Calculated properties

Q: What does r2SCAN meta-GGA give for intermetallic Ti2TcPd5 [Pmmm, #47]?
A: The calculated density is 10.22 g/cm^3, the signed distance to the hull of all other phases (positive above) is 107 meV/atom, the cohesive energy of the solid is 5.01 eV atom⁻¹ and the DOS at EF is 0.74 per eV per atom.

Task: estimate the r²SCAN+rVV10 result for La2GaO2Cl [P4/nmm].
Answer: magnetic moment per atom 0.00 Bohr magnetons per atom

Task: estimate the r2SCAN meta-GGA result for Mn4NiTe2 [I4/mcm].
Answer: Wulff-shape surface energy Σγ_hkl A_hkl/ΣA_hkl 0.31 J/m^2, percentage of total facet area from the dominant form in the equilibrium morphology 86 %, ECS flatness 1, elongation of the Wulff polyhedron 3.15 and formation energy of a 5 nm nanoparticle -0.219 eV atom⁻¹

Task: estimate the HSE06+D3 result for RbKLiAlAs2 [Cmce, #64].
Answer: computed minimum direct band gap 2.33 eV, computed Eg^SOC 2.17 eV, calculated density 3.61 g/cm^3 and signed distance to the hull of all other phases (positive above) 8 meV/atom

Measurements on CuInS0.5Se1.5 (alloy, I-42d) find a band gap of 1.0 eV (film, spray pyrolysis).
Q: What does r2SCAN meta-GGA give for Cu2In2Se3S [C2, #5]?
A: The computed energy band gap is 0.15 eV.

Q: What does r2SCAN meta-GGA give for Li2Hf4Sb4ON [P2/m]?
A: The ΔEf is -0.95 eV atom⁻¹.

Q: What does r2SCAN meta-GGA give for cesium rhodium oxide (CsRh3O6) [Cm, #8]?
A: The cell volume per atom is 17.0 Å^3/atom.

Task: estimate the the study of a defect (r²SCAN+rVV10, along one configuration coordinate) result for a P dopant on a S site (P_{S}) in CH4S6 [R3, #146].
Answer: acceptor-related photoluminescence bandwidth (room temperature) 0.29 eV and total Huang-Rhys (HR) factor of the defect centre 10.0

Task: estimate the r2SCAN meta-GGA result for intermetallic TiRh2Ga2 [P-3m1, #164].
Answer: calculated density 8.23 g/cm^3, signed distance to the hull of all other phases (positive above) 146 meV/atom, cohesive energy of the solid 4.92 eV atom⁻¹ and DOS at EF 0.66 per eV per atom

Task: estimate the r²SCAN+rVV10 result for Cu2GaAlSe2S2 [C2, #5].
Answer: calculated density 4.67 g/cm^3, signed distance to the hull of all other phases (positive above) 29 meV/atom and cohesive energy of the solid 4.06 eV atom⁻¹

Q: What does r2SCAN meta-GGA give for Sr16AuTi6TaO32 [P4/mmm, #123]?
A: The calculated density is 5.50 g/cm^3, the signed distance to the hull of all other phases (positive above) is 45 meV/atom, the cohesive energy of the solid is 5.98 eV atom⁻¹ and the DOS at EF is 0.06 per eV per atom.

Task: estimate the HSE06 hybrid DFT result for ZnGe2Se3 [Pmmn, #59].
Answer: computed energy band gap 1.56 eV

Q: What does r²SCAN+rVV10 give for Cs2Mg2(NH2)Cl5 [Amm2, #38]?
A: The calculated density is 3.14 g/cm^3 and the cohesive energy of the solid is 3.61 eV atom⁻¹.

Q: What does r²SCAN, from the Fermi surface give for CoIrAl2 [Fm-3m]?
A: The average unscreened plasma frequency is 4.42 eV.

Q: What does r²SCAN+U give for La16Ni7VO24F16 [P1]?
A: The shear modulus G is 47 GPa and the E-modulus is 122 GPa.

Q: What does r²SCANh give for Bi4Ge5BO17F [P1, #1]?
A: The cell volume per atom is 14.3 Å^3/atom.